DFT results

r2SCAN predicts that Si(111) terminated with 1/3 ML each of CH₃, F and H at −1.5% strain has an ionisation potential of 4.74 eV and an electron affinity of 4.12 eV.